{"formula": "bcc In", "case": "(001) slab, d_slab = 7.4 Å", "xc": "LDA+SOC", "vacuum work function [eV]": 4.4, "expt.": "In (I4/mmm): work function 4.2 eV (clean surface in vacuum)"}